Computed values

CuCd2GaSe4 (space group I-42m) was studied in r2SCAN+rVV10, where its average vibrational frequency of the copper atoms equals 112 1/cm, its average vibrational frequency of the cadmium atoms equals 102 1/cm, its average vibrational frequency of the gallium atoms equals 172 1/cm and its average vibrational frequency of the selenium atoms equals 156 1/cm. Within r²SCAN, Li1 O6 Ta1 Te1 (space group R3) is found to have an average vibrational frequency of the lithium atoms of 356 1/cm, an average vibrational frequency of the tantalum atoms of 183 1/cm, an average vibrational frequency of the tellurium atoms of 268 1/cm and an average vibrational frequency of the oxygen atoms of 466 1/cm. Within r²SCAN, SrScSi4N7 (space group P63mc) is found to have an average vibrational frequency of the strontium atoms of 120 1/cm, an average vibrational frequency of the scandium atoms of 280 1/cm, an average vibrational frequency of the silicon atoms of 525 1/cm and an average vibrational frequency of the nitrogen atoms of 615 1/cm. CuRuF6 (space group P-1) was studied in r²SCAN, where its average vibrational frequency of the copper atoms equals 200 1/cm, its average vibrational frequency of the ruthenium atoms equals 271 1/cm and its average vibrational frequency of the fluorine atoms equals 316 1/cm. Ca1 F1 P1 Zn1 (space group P4/nmm) was studied in r²SCAN, where its average vibrational frequency of the calcium atoms equals 185 1/cm, its average vibrational frequency of the zinc atoms equals 141 1/cm, its average vibrational frequency of the phosphorus atoms equals 254 1/cm and its average vibrational frequency of the fluorine atoms equals 270 1/cm. ZrCuSiAs-type LaZnAsO was studied in r²SCAN, where its average vibrational frequency of the lanthanum atoms equals 131 1/cm, its average vibrational frequency of the zinc atoms equals 129 1/cm, its average vibrational frequency of the arsenic atoms equals 150 1/cm and its average vibrational frequency of the oxygen atoms equals 365 1/cm. Within r2SCAN+U, potassium nickel trichloride (KNiCl3) (space group P6_3cm) is found to have an average vibrational frequency of the potassium atoms of 78 1/cm, an average vibrational frequency of the nickel atoms of 170 1/cm and an average vibrational frequency of the chlorine atoms of 166 1/cm. CoInGaO4 (space group Imma) was studied in r2SCAN+U, where its average vibrational frequency of the cobalt atoms equals 209 1/cm, its average vibrational frequency of the indium atoms equals 185 1/cm, its average vibrational frequency of the gallium atoms equals 239 1/cm and its average vibrational frequency of the oxygen atoms equals 446 1/cm. Within r²SCAN, Li1 N2 U1 (space group I4_1/amd) is found to have an average vibrational frequency of the lithium atoms of 326 1/cm, an average vibrational frequency of the uranium atoms of 146 1/cm and an average vibrational frequency of the nitrogen atoms of 395 1/cm. Cu4O3 (space group I41/amd) was studied in r²SCAN, where its average vibrational frequency of the copper atoms equals 184 1/cm and its average vibrational frequency of the oxygen atoms equals 479 1/cm. NiUO4 (space group Imma) was studied in r2SCAN+U, where its average vibrational frequency of the nickel atoms equals 195 1/cm, its average vibrational frequency of the uranium atoms equals 162 1/cm and its average vibrational frequency of the oxygen atoms equals 394 1/cm. Within r²SCAN, Ba2 Li2 S5 U1 (space group C2/m) is found to have an average vibrational frequency of the lithium atoms of 340 1/cm, an average vibrational frequency of the barium atoms of 85 1/cm, an average vibrational frequency of the uranium atoms of 101 1/cm and an average vibrational frequency of the sulfur atoms of 205 1/cm. Na2Se2O7 (space group P-1) was studied in r²SCAN, where its average vibrational frequency of the sodium atoms equals 172 1/cm, its average vibrational frequency of the selenium atoms equals 321 1/cm and its average vibrational frequency of the oxygen atoms equals 440 1/cm. Within r²SCAN, Ba1 Eu2 O5 Pt1 (space group P-4b2) is found to have a phonon band centre of 251 1/cm, a Debye characteristic temperature from the first moment of the phonon spectrum of 481 K, a max. phononic bandgap width of 207 1/cm, a zero-point energy of 46.7 meV/atom and an isochoric specific heat capacity (298 K) of 0.269 kJ/(kg K). Mn1 O6 Sr2 Ti1 (space group P4/mmm) was studied in r2SCAN+U, where its average vibrational frequency of the strontium atoms equals 137 1/cm, its average vibrational frequency of the manganese atoms equals 321 1/cm, its average vibrational frequency of the titanium atoms equals 312 1/cm and its average vibrational frequency of the oxygen atoms equals 400 1/cm. Within r2SCAN+rVV10, Ag1 Se1 Te1 Y1 (space group P2_1) is found to have an average vibrational frequency of the silver atoms of 71 1/cm, an average vibrational frequency of the yttrium atoms of 130 1/cm, an average vibrational frequency of the tellurium atoms of 108 1/cm and an average vibrational frequency of the selenium atoms of 132 1/cm. Cr2 F12 Mg1 (space group P-1) was studied in r2SCAN+U+rVV10, where its average vibrational frequency of the magnesium atoms equals 327 1/cm, its average vibrational frequency of the chromium atoms equals 400 1/cm and its average vibrational frequency of the fluorine atoms equals 329 1/cm. Ba1 Li1 Mn1 O3 (space group Cmcm) was studied in r2SCAN+U, where its average vibrational frequency of the lithium atoms equals 383 1/cm, its average vibrational frequency of the barium atoms equals 95 1/cm, its average vibrational frequency of the manganese atoms equals 289 1/cm and its average vibrational frequency of the oxygen atoms equals 365 1/cm. Within r²SCAN, La4 N2 S1 Se2 (space group C2/m) is found to have an average vibrational frequency of the lanthanum atoms of 120 1/cm, an average vibrational frequency of the nitrogen atoms of 415 1/cm, an average vibrational frequency of the selenium atoms of 105 1/cm and an average vibrational frequency of the sulfur atoms of 223 1/cm. Within r2SCAN+rVV10, Bi1 Sb7 Te12 (space group C2/m) is found to have an average vibrational frequency of the bismuth atoms of 67 1/cm, an average vibrational frequency of the antimony atoms of 88 1/cm and an average vibrational frequency of the tellurium atoms of 88 1/cm. Within r²SCAN, Lu3 O7 Ru1 (space group Amm2) is found to have an average vibrational frequency of the lutetium atoms of 126 1/cm, an average vibrational frequency of the ruthenium atoms of 276 1/cm and an average vibrational frequency of the oxygen atoms of 428 1/cm. Within r2SCAN+U, F5 Mg1 Mn1 (space group P-1) is found to have an average vibrational frequency of the magnesium atoms of 325 1/cm, an average vibrational frequency of the manganese atoms of 310 1/cm and an average vibrational frequency of the fluorine atoms of 297 1/cm. Within r²SCAN, Al2 Ba3 Ge2 (space group Immm) is found to have an average vibrational frequency of the barium atoms of 75 1/cm, an average vibrational frequency of the aluminum atoms of 226 1/cm and an average vibrational frequency of the germanium atoms of 118 1/cm. Y6Pt13Al4 (space group Im-3m) was studied in r²SCAN, where its average vibrational frequency of the yttrium atoms equals 139 1/cm, its average vibrational frequency of the platinum atoms equals 109 1/cm and its average vibrational frequency of the aluminum atoms equals 285 1/cm. Within r²SCAN, K2 O7 Pu2 (space group C2/c) is found to have an average vibrational frequency of the potassium atoms of 121 1/cm, an average vibrational frequency of the plutonium atoms of 157 1/cm and an average vibrational frequency of the oxygen atoms of 357 1/cm. CaCuIrO5 (space group P1) was studied in r²SCAN, where its average vibrational frequency of the calcium atoms equals 194 1/cm, its average vibrational frequency of the copper atoms equals 192 1/cm, its average vibrational frequency of the iridium atoms equals 189 1/cm and its average vibrational frequency of the oxygen atoms equals 428 1/cm. Within r²SCAN, O14 Tl3 V5 (space group P31m) is found to have an average vibrational frequency of the thallium atoms of 42 1/cm, an average vibrational frequency of the vanadium atoms of 378 1/cm and an average vibrational frequency of the oxygen atoms of 414 1/cm. Fe1 Ni1 O6 Te1 (space group P4_2nm) was studied in r2SCAN+U, where its average vibrational frequency of the nickel atoms equals 275 1/cm, its average vibrational frequency of the iron atoms equals 248 1/cm, its average vibrational frequency of the tellurium atoms equals 236 1/cm and its average vibrational frequency of the oxygen atoms equals 448 1/cm. Within r²SCAN, Ba2 Cu1 O2 Se2 Zn1 (space group P3m1) is found to have an average vibrational frequency of the barium atoms of 98 1/cm, an average vibrational frequency of the copper atoms of 124 1/cm, an average vibrational frequency of the zinc atoms of 145 1/cm, an average vibrational frequency of the oxygen atoms of 344 1/cm and an average vibrational frequency of the selenium atoms of 124 1/cm. Ba3Fe2O5Te (space group P4/mmm) was studied in r²SCAN, where its average vibrational frequency of the barium atoms equals 106 1/cm, its average vibrational frequency of the iron atoms equals 226 1/cm, its average vibrational frequency of the oxygen atoms equals 338 1/cm and its average vibrational frequency of the tellurium atoms equals 94 1/cm. wurtz-stannite Li2CdSnS4 was studied in r²SCAN, where its average vibrational frequency of the lithium atoms equals 329 1/cm, its average vibrational frequency of the cadmium atoms equals 95 1/cm, its average vibrational frequency of the tin atoms equals 147 1/cm and its average vibrational frequency of the sulfur atoms equals 234 1/cm. Within r²SCAN, YCuIn (space group P-62m) is found to have an average vibrational frequency of the yttrium atoms of 131 1/cm, an average vibrational frequency of the copper atoms of 132 1/cm and an average vibrational frequency of the indium atoms of 112 1/cm.